First-principles data

| Formula | Space group | Theory | Remark | Formation energy referenced to the I4/mmm phases of Nb₃Se₂ and Nb₃S₂ [meV per atom] |
|---|---|---|---|---|
| Nb₆Se₃S | Amm2 | MACE-MPA-0 (machine-learned potential) | doubtful: it includes the strain energy of another functional's geometry | -7.619 |